Task: estimate the harmonic transition-state theory on rev-vdW-DF2 result for the reaction Mo((CH3)3CN)2Cl2* → Mo((CH3)3CN)Cl2* + (CH3)3CN* on Mo(110) precovered with 11.4 H per nm² (1.75 nm² cell) (remark: this method missed its lab check on clean surfaces' barriers; may be too fast, as any rise to the separated fragments isn't counted).
Answer: 200 °C forward rate constant, log10(k/s⁻¹) 5.6, 300 °C forward rate constant, log10(k/s⁻¹) 6.7, 400 °C forward rate constant, log10(k/s⁻¹) 7.4 and log10 of the reactive sticking probability at 300 °C, assuming no blocking by the layer 0.0

Task: estimate the harmonic transition-state theory on RPBE//rev-vdW-DF2 result for scission of Al(C₂H₅)I* into AlI* and C₂H₅* on Al-terminated ZrAl₃ (110) in the D0₂₃ (ZrAl3-type) structure.
Answer: 200 °C forward rate constant, log10(k/s⁻¹) 7.1, 300 °C forward rate constant, log10(k/s⁻¹) 8.0, 400 °C forward rate constant, log10(k/s⁻¹) 8.6 and base-10 logarithm of the per-site reverse rate constant in s⁻¹ at 300 °C and unit coverages 10.8

Task: estimate the harmonic transition-state theory on r2SCAN+rVV10//rev-vdW-DF2 result for the dissociation of adsorbed hfac into CF₃C(O)CC(CF₃)O* and H* on Ir(100) (hfac: hexafluoroacetylacetonate) (remark: the same calculation in rev-vdW-DF2 missed its lab check on barriers).
Answer: 200 °C forward rate constant, log10(k/s⁻¹) 6.7, 300 °C forward rate constant, log10(k/s⁻¹) 7.9, 400 °C forward rate constant, log10(k/s⁻¹) 8.7 and base-10 logarithm of the per-site reverse rate constant in s⁻¹ at 300 °C and unit coverages 3.1

Q: What does harmonic transition-state theory on r2SCAN+rVV10//rev-vdW-DF2 give for the reaction Ru(CH2CHCH2)2(cod)* → Ru(cyclo[CCH2CH2CHCHCH2CH2CH])(CH2CHCH2)2* + H* on Ru(0001) precovered with 1.9 CH2CHCH2 per nm² (1.59 nm² cell, cod: 1,5-cyclooctadiene) (remark: the same calculation in rev-vdW-DF2 missed its lab check on clean surfaces' barriers; the barrier may be too high, as the path starts above the reactants' lowest state; may be too fast, as any rise to the separated fragments isn't counted)?
A: The 200 °C forward rate constant, log10(k/s⁻¹) is 1.3, the 300 °C forward rate constant, log10(k/s⁻¹) is 3.4 and the 400 °C forward rate constant, log10(k/s⁻¹) is 4.8.

Q: What does harmonic transition-state theory on rev-vdW-DF2 give for the elementary step CH₃CH₂CHC* + * → CH₃CHCHC* + H* on Rh(100) (remark: this method missed its lab check on barriers)?
A: The 200 °C forward rate constant, log10(k/s⁻¹) is 9.0, the 300 °C forward rate constant, log10(k/s⁻¹) is 9.6, the 400 °C forward rate constant, log10(k/s⁻¹) is 10.1 and the base-10 logarithm of the per-site reverse rate constant in s⁻¹ at 300 °C and unit coverages is 7.1.

Task: estimate the harmonic transition-state theory on r2SCAN+rVV10//rev-vdW-DF2 result for the elementary step SiHCl₃* → SiHCl₂* + Cl* on the Si-precovered (15.8 per nm²) Si-terminated PtSi(011) surface, axes b < a < c (in-plane cell area 1.58 nm²) (remark: the same calculation in rev-vdW-DF2 missed its lab check on clean surfaces' barriers; the search may have missed a lower arrangement of the layer; the saddle is mainly another motion than the bond's breaking).
Answer: 200 °C forward rate constant, log10(k/s⁻¹) 5.9, 300 °C forward rate constant, log10(k/s⁻¹) 7.0, 400 °C forward rate constant, log10(k/s⁻¹) 7.8 and log10 of the reactive sticking probability at 300 °C -5.4

Task: estimate the harmonic transition-state theory on RPBE//rev-vdW-DF2 result for the reaction Ni(Me-amd)2* → Ni(CH3NC(CH3)NCH2)(Me-amd)* + H* on Al/Ni-terminated NiAl(110) precovered with 2.4 Me-amd per nm² (1.64 nm² cell, Me-amd: N,N'-dimethylacetamidinate) (remark: an adsorbed state may be short-lived; may be too fast, as any rise to the separated fragments isn't counted; the reactant is unbound in this method, so this means little).
Answer: 200 °C forward rate constant, log10(k/s⁻¹) -0.9, 300 °C forward rate constant, log10(k/s⁻¹) 1.4 and 400 °C forward rate constant, log10(k/s⁻¹) 3.1

Q: What does harmonic transition-state theory on r2SCAN+rVV10//rev-vdW-DF2 give for the reaction Co(iPr-dad)2* → Co(iPr-dad)* + iPr-dad* on Co/Si-terminated CoSi(100) precovered with 20.5 Co per nm² (1.56 nm² cell, iPr-dad: 1,4-diisopropyl-1,4-diazabutadiene) (remark: the same calculation in rev-vdW-DF2 missed its lab check on clean surfaces' barriers; the energy of spin polarization is rev-vdW-DF2's; the barrier may be far too high, as the path may not begin at the reactant's lowest pose; the surface itself rearranges; DFT didn't follow the whole path; the slab's lower magnetic state isn't used; may be too fast, as any rise to the separated fragments isn't counted; may be off by tenths of an eV, from the treatment of spin)?
A: The 200 °C forward rate constant, log10(k/s⁻¹) is -22.2, the 300 °C forward rate constant, log10(k/s⁻¹) is -16.1 and the 400 °C forward rate constant, log10(k/s⁻¹) is -11.9.

Q: What does harmonic transition-state theory on RPBE//rev-vdW-DF2 give for CH₃CHCHNCH₃(ads) → CH₃CCHNCH₃(ads) + H(ads) on Al/Cu-terminated θ-CuAl₂(101)?
A: The 200 °C forward rate constant, log10(k/s⁻¹) is 2.3, the 300 °C forward rate constant, log10(k/s⁻¹) is 4.2 and the 400 °C forward rate constant, log10(k/s⁻¹) is 5.5.

Task: estimate the harmonic transition-state theory on r2SCAN+rVV10//rev-vdW-DF2 result for the reaction MoI₄* + SiCl₃* → MoI₃* + SiCl₃I* on Mo/Si-terminated tetragonal MoSi₂(110) (remark: the same calculation in rev-vdW-DF2 missed its lab check on barriers).
Answer: 200 °C forward rate constant per site at unit coverages, log10(k/s⁻¹) 2.9, 300 °C forward rate constant per site at unit coverages, log10(k/s⁻¹) 4.8, 400 °C forward rate constant per site at unit coverages, log10(k/s⁻¹) 6.2 and base-10 logarithm of the per-site reverse rate constant in s⁻¹ at 300 °C and unit coverages 13.1

Q: What does harmonic transition-state theory on r2SCAN+rVV10//rev-vdW-DF2 give for the reaction CCCHCC* → CCHCC* + C* on Al/Ru-terminated RuAl(110) (remark: the same calculation in rev-vdW-DF2 missed its lab check on barriers; the slab's lower magnetic state isn't used)?
A: The 200 °C forward rate constant, log10(k/s⁻¹) is -4.5, the 300 °C forward rate constant, log10(k/s⁻¹) is -1.4, the 400 °C forward rate constant, log10(k/s⁻¹) is 0.8 and the base-10 logarithm of the per-site reverse rate constant in s⁻¹ at 300 °C and unit coverages is -5.2.

Q: What does harmonic transition-state theory on optB88-vdW//rev-vdW-DF2 give for the reaction Ni(CH2CHCH2)(Cp)* → Ni(Cp)* + CH2CHCH2* on Ni/Si-terminated NiSi(111) precovered with 3.5 CH3 per nm² (in-plane cell area 1.16 nm²) (remark: the same calculation in rev-vdW-DF2 missed its lab check on clean surfaces' barriers; the layer rearranges into a higher form than its reference, and a lower one may exist; DFT didn't follow the whole path; may be too fast, as any rise to the separated fragments isn't counted)?
A: The 200 °C forward rate constant, log10(k/s⁻¹) is 8.9, the 300 °C forward rate constant, log10(k/s⁻¹) is 9.7, the 400 °C forward rate constant, log10(k/s⁻¹) is 10.2 and the log10 of the reactive sticking probability at 300 °C, assuming no blocking by the layer is 0.0.

Task: estimate the harmonic transition-state theory on RPBE//rev-vdW-DF2 result for the reaction Ni(CH2CHCH2)(Cp)* → Ni(cyclo[CCHCHCHCH])(CH2CHCH2)* + H* on Ni-terminated δ-Ni2Si(100) (axes b < a < c) (remark: an adsorbate's ring lies on the surface, and has nearly left its metal; close to its periodic image, so may depend on the cell's size; the barrier may be too low, as DFT didn't follow the whole path).
Answer: 200 °C forward rate constant, log10(k/s⁻¹) -1.9, 300 °C forward rate constant, log10(k/s⁻¹) 0.8, 400 °C forward rate constant, log10(k/s⁻¹) 2.7 and base-10 logarithm of the per-site reverse rate constant in s⁻¹ at 300 °C and unit coverages -0.1

Task: estimate the harmonic transition-state theory on r2SCAN+rVV10//rev-vdW-DF2 result for H transfer to the surface (SiHCl₃* → SiCl₃* + H*) on the Si-terminated TaSi₂(101̄2) slab with a preadsorbed Br layer of 7.9 atoms nm⁻² (in-plane cell area 1.53 nm²) (remark: the same calculation in rev-vdW-DF2 missed its lab check on clean surfaces' barriers; the surface itself rearranges; the layer has a lower arrangement that the search missed; the barrier may be too high, as the path starts above the reactants' lowest state; the layer rearranges into a higher form than its reference, and a lower one may exist; may include a further rebuilding of the surface; may be too fast, as any rise to the separated fragments isn't counted).
Answer: 200 °C forward rate constant, log10(k/s⁻¹) -13.9, 300 °C forward rate constant, log10(k/s⁻¹) -9.3 and 400 °C forward rate constant, log10(k/s⁻¹) -6.0

Q: What does harmonic transition-state theory on rev-vdW-DF2 give for the reaction Ni(CH₂CHCH₂)* → Ni* + CH₂CHCH₂* on Al-terminated Ni₂Al₃(101̄1) (remark: this method missed its lab check on barriers)?
A: The 200 °C forward rate constant, log10(k/s⁻¹) is 3.9, the 300 °C forward rate constant, log10(k/s⁻¹) is 5.4, the 400 °C forward rate constant, log10(k/s⁻¹) is 6.5 and the base-10 logarithm of the per-site reverse rate constant in s⁻¹ at 300 °C and unit coverages is 6.5.

Task: estimate the harmonic transition-state theory on r2SCAN+rVV10//rev-vdW-DF2 result for Al(CH₃)₂Cl(ads) → Al(CH₃)Cl(ads) + CH₃(ads) on Al₃Sc(111) (Al/Sc termination, Al precoverage 16.4 nm⁻²) (in-plane cell area 1.16 nm²) (remark: the same calculation in rev-vdW-DF2 missed its lab check on clean surfaces' barriers; the surface itself rearranges; an adsorbed state may be short-lived; the saddle has no imaginary mode on a rigid slab; may be too fast, as any rise to the separated fragments isn't counted).
Answer: 200 °C forward rate constant, log10(k/s⁻¹) 8.6, 300 °C forward rate constant, log10(k/s⁻¹) 9.2 and 400 °C forward rate constant, log10(k/s⁻¹) 9.6

Q: What does harmonic transition-state theory on r2SCAN+rVV10//rev-vdW-DF2 give for the CH₃CH₂CCHCCHCH* fragmentation step giving CHCHCCHC* + C₂H₅* on a CoSi₂(110) slab with an Co/Si mixed termination (remark: the same calculation in rev-vdW-DF2 missed its lab check on barriers)?
A: The 200 °C forward rate constant, log10(k/s⁻¹) is -2.7, the 300 °C forward rate constant, log10(k/s⁻¹) is 0.0, the 400 °C forward rate constant, log10(k/s⁻¹) is 1.9 and the base-10 logarithm of the per-site reverse rate constant in s⁻¹ at 300 °C and unit coverages is 4.8.

Q: What does harmonic transition-state theory on r2SCAN+rVV10//rev-vdW-DF2 give for the reaction CO* → C* + O* on Al-terminated γ-TiAl(110) precovered with 17.5 Al per nm² (in-plane cell area 1.37 nm²) (remark: the same calculation in rev-vdW-DF2 missed its lab check on clean surfaces' barriers; the slab's lower magnetic state isn't used)?
A: The 200 °C forward rate constant, log10(k/s⁻¹) is 12.2, the 300 °C forward rate constant, log10(k/s⁻¹) is 12.3, the 400 °C forward rate constant, log10(k/s⁻¹) is 12.4, the base-10 logarithm of the per-site reverse rate constant in s⁻¹ at 300 °C and unit coverages is -3.5 and the log10 of the reactive sticking probability at 300 °C is 0.0.

Task: estimate the harmonic transition-state theory on r2SCAN+rVV10//rev-vdW-DF2 result for the decomposition of surface-bound C₂H₆ to 2 surface-bound CH₃ fragments on the Pt(111) facet (remark: the same calculation in rev-vdW-DF2 missed its lab check on barriers).
Answer: 200 °C forward rate constant, log10(k/s⁻¹) -11.4, 300 °C forward rate constant, log10(k/s⁻¹) -7.4, 400 °C forward rate constant, log10(k/s⁻¹) -4.6, base-10 logarithm of the per-site reverse rate constant in s⁻¹ at 300 °C and unit coverages -9.6 and log10 of the reactive sticking probability at 300 °C -18.2

Q: What does harmonic transition-state theory on optB88-vdW//rev-vdW-DF2 give for AlH(CH₃)₂Cl* → AlH(CH₃)₂* + Cl* on Al/Cu-terminated η2-CuAl(001) (axes b < c < a) (remark: the same calculation in rev-vdW-DF2 missed its lab check on barriers)?
A: The 200 °C forward rate constant, log10(k/s⁻¹) is 7.9, the 300 °C forward rate constant, log10(k/s⁻¹) is 8.5, the 400 °C forward rate constant, log10(k/s⁻¹) is 8.9 and the base-10 logarithm of the per-site reverse rate constant in s⁻¹ at 300 °C and unit coverages is 9.5.

Task: estimate the harmonic transition-state theory on rev-vdW-DF2 result for chlorine transfer to the surface (MoCl₃* → MoCl₂* + Cl*) on Si-terminated Mo₃Si(110) with an initial Si adatom density of 17.7 nm⁻² (in-plane cell area 1.35 nm²) (remark: this method missed its lab check on clean surfaces' barriers; the surface itself rearranges; an adsorbed state may be short-lived; the search may have missed a lower arrangement of the layer).
Answer: 200 °C forward rate constant, log10(k/s⁻¹) 10.9, 300 °C forward rate constant, log10(k/s⁻¹) 11.2, 400 °C forward rate constant, log10(k/s⁻¹) 11.4 and base-10 logarithm of the per-site reverse rate constant in s⁻¹ at 300 °C and unit coverages 4.8

Q: What does harmonic transition-state theory on r2SCAN+rVV10//rev-vdW-DF2 give for the reaction RhF6* + H* → RhF5* + HF* on Si-terminated MnP-type RhSi(011) (axes b < a < c) precovered with 12.6 H per nm² (1.58 nm² cell) (remark: the same calculation in rev-vdW-DF2 missed its lab check on clean surfaces' barriers; it may split as it lands; the layer rearranges into a higher form than its reference, and a lower one may exist; only an estimate, as no saddle converged; may be too fast, as any rise to the separated fragments isn't counted)?
A: The 200 °C forward rate constant per site at unit coverages, log10(k/s⁻¹) is -1.6, the 300 °C forward rate constant per site at unit coverages, log10(k/s⁻¹) is 1.0 and the 400 °C forward rate constant per site at unit coverages, log10(k/s⁻¹) is 2.9.

Q: What does harmonic transition-state theory on RPBE//rev-vdW-DF2 give for hydrogen transfer to the surface (CH₃CH(CH₂)CH₃* → CH₃C(CH₂)CH₃* + H*) on Al-terminated Al₃Ta(110) with an initial Al adatom density of 17.2 nm⁻² (in-plane cell area 1.4 nm²) (remark: the surface itself rearranges)?
A: The 200 °C forward rate constant, log10(k/s⁻¹) is 2.0, the 300 °C forward rate constant, log10(k/s⁻¹) is 4.0 and the 400 °C forward rate constant, log10(k/s⁻¹) is 5.4.

Q: What does harmonic transition-state theory on r2SCAN+rVV10//rev-vdW-DF2 give for the reaction TiF4* + SiH3* → TiF3* + SiH3F* on Si/Ti-terminated Ti5Si3(0001) (remark: the same calculation in rev-vdW-DF2 missed its lab check on barriers; run without spin, with rev-vdW-DF2's change with spin added; the program warned about an electronic state; only an estimate, as no saddle converged)?
A: The 200 °C forward rate constant per site at unit coverages, log10(k/s⁻¹) is 4.0, the 300 °C forward rate constant per site at unit coverages, log10(k/s⁻¹) is 5.6, the 400 °C forward rate constant per site at unit coverages, log10(k/s⁻¹) is 6.7 and the base-10 logarithm of the per-site reverse rate constant in s⁻¹ at 300 °C and unit coverages is 3.9.